{"compound": "beryllium zinc tin antimonide Be7ZnSn8Sb16", "space_group": "I-4", "method": "DFT-r2SCAN", "K_0 [GPa]": 51}